Q: What does LAK on r²SCAN geometries give for an O atom (bonded to 2 In and 1 Zn at 1.95 to 2.07 Å) in low-density amorphous InGaZnO4 (5.24 g/cm³) (melt-quench model no. 1, without defects) (remark: such values missed their lab check; a learned potential made the glass)?
A: The C_Q(¹⁷O) is 4.66 MHz.

Q: What does r²SCAN on r²SCAN+rVV10 geometries give for a C atom (in C3H7ClSi; bonded to 2 H, C and Si) of the adsorbed product of the step O-H* + O-Si(nPr)Cl2* → (O)2Si(nPr)Cl* + HCl (earlier: Si(nPr)Cl3 binds at O-H and loses Cl as HCl) on amorphous SiO2 with a surface OH density of 4.1 nm⁻² (surface concentration Γ = 0.69 nm⁻²) (remark: one small patch, and a learned potential made the glass; the surface is metastable, as it has a lower form; the product may have lower forms)?
A: The ground-state Bader charge of C is -0.70 e, the net Bader charge of the core-ionized carbon atom, core-hole charge included is -1.41 e and the change in adsorbate Bader electron population from the ground state to the core-hole state (overestimates electron transfer) is 0.12.